Computed values

| compound | symmetry | case | method | remark | result |
|---|---|---|---|---|---|
| monoclinic CdAg2SiS3Se(010) surface | Cm | 15.7 Å thick | WC | doubtful: it includes the strain energy of another functional's geometry | E_surf 0.45 J m-2 |
| beta-Pt3Nb | - | - | DFT-PBEsol | - | DOS within ~0.4 eV of EF 0.522 states/eV per atom |
| tetragonal SnIn2ZnSb4(100) surface | I-42m | 16.0 Å thick | DFT (LDA) | - | ionization potential (IP) 4.91 eV |
| tetragonal Zr2Hf5N7 | I4/mmm | - | vdW-DF2 | - | formation energy per atom -1.68 eV atom⁻¹ |
| monoclinic Sn3VS3Se5 | Pm | atomically thin sheet, 1-layer | rVV10 | - | mean nearest-neighbour distance 2.583 Å; thickness excluding van der Waals radii 3.544 Å; cell length a 3.765 Å; b-axis length 13.13 Å |
| tetragonal MnCd4S4Se | I-4 | - | DFT (r2SCAN) | - | largest atomic spin magnetic moment 4.369 μB |
| AlB2-type zirconium boride | - | magnesium substituting for zirconium, on 1 of 8 sublattice sites | DFT-PBEsol | - | DOS within ~0.4 eV of EF 0.139 states/eV per atom |
| triclinic H3CdSI3 | P1 | atomically thin sheet, 1-layer | HSE06+D3 | doubtful | ionization potential (IP) 6.50 eV |
| monoclinic Zn2AgPd8(100) surface | C2/m | 13.1 Å thick | hybrid DFT (HSE06) | - | calculated band-gap energy 0.00 eV |
| orthorhombic CuSc3(010) surface | Pnma | 8.7 Å thick | HISS | - | calculated band-gap energy 0.00 eV |
| tetragonal BiSnInMg(110) surface | P4mm | 14.6 Å thick | DFT (LDA) | doubtful: it includes the strain energy of another functional's geometry | E_surf 0.50 J m-2 |
| Pd3TlH | Pm-3m | neutral H vacancy, 40-atom cell, from the pure elements | PET-OMat-S (machine-learned potential) | - | defect formation energy 0.43 eV |
| monoclinic SnZrO4 | C2/c | - | DFT (LDA) | - | calculated band-gap energy 3.33 eV |
| hexagonal Hf4GeC2Bi | P-6m2 | - | r2SCAN+D3(BJ)-ATM+SOC | - | DOS within ~0.4 eV of EF 0.407 states/eV per atom |
| tetragonal InAg2BS4(100) surface | I-4 | 8.3 Å thick | hybrid DFT (HSE06) | - | calculated minimum vertical band gap 2.533 eV |
| ScPdNiSi3 | C2/m | Pt substituting for Pd, 1 in 8 | DFT (r2SCAN) | - | DOS within ~0.4 eV of EF 0.360 states/eV per atom |